Simulation summary

When Ba2LaTaO6 (space group R-3) (+4.5% biaxial strain in the (0001) plane) is calculated with DFT (PBE), the energy relative to the unstrained cell is 41.77 meV/atom and the mean in-plane stress, positive in tension is 8.657 GPa.
We ran MACE-MPA-0 (machine-learned potential) on trigonal Ga<sub>5</sub>AlN<sub>6</sub> (space group P3m1, No. 156) (-0.5% [11-20] uniaxial strain) and found that its energy relative to the unstrained cell is 0.244 meV/atom and its uniaxial stress, positive in tension is -1.357 GPa.